Simulation summary

Crystal; Symmetry; Case; Method; Remark; Result
BaSn3O4; P-62c; Bi substituting for Sn, 1 in 12; r²SCAN+rVV10; -; "total spin magnetic moment of the cell 1 μ_B; maximum atom-resolved spin moment 0.105 μ_B"
PSU; P4/nmm, tetragonal; V(U)^0, 24-site supercell; DFT-HSE06; -; "total spin magnetic moment of the cell 13.99 μ_B; maximum atom-resolved spin moment 1.817 μ_B"
Cs3O4Re; Imm2, orthorhombic; As(O) (5-fold site), 25% As-doped; TASK; -; "total spin magnetic moment of the cell 1 μ_B; maximum atom-resolved spin moment 0.768 μ_B"
RuRh2Co; P4/mmm; neutral Rh-on-Ru antisite, 32-atom cell; DFT-r2SCAN; doubtful; total spin magnetic moment of the cell 20.43 μ_B